DFT results

Task: estimate the DD-r2SCAN result for a Va_In-Va_O pair in InGaZnO4 (IGZO) (P2/m) (with its cations ordered, on the In site with 6 O neighbours at a mean 2.19 Å and the O site with 3 In + 1 Zn neighbours at a mean 2.12 Å, net spin 1 μB at charge +2 and 2 μB at charge +1, in a metastable form at charge +2) (remark: may be a broken-symmetry spin state; one charge is never the lowest (negative U)).
Answer: trap level Et − Ev (2+/+) 0.52 eV and trap depth Ec − Et (2+/+) 3.56 eV

Q: What does harmonic transition-state theory on r2SCAN+rVV10//rev-vdW-DF2 give for the elementary step Al(CH3CH(CH2)CH3)3Cl* + Rh(CO)2* → Al(CH3CH(CH2)CH3)2Cl* + Rh(CH3CH(CH2)CH3)(CO)2* on the mixed Al/Rh termination of RhAl(110) (remark: the same calculation in rev-vdW-DF2 missed its lab check on barriers; an adsorbate has partly split)?
A: The common logarithm of the rate constant of the back reaction in s⁻¹ per site, at 300 °C and unit coverages is -0.5.